Within r²SCAN+rVV10, Ag2Pt(001) surface (space group C2/m, No. 12) is found to have a work function φ of 5.00 eV.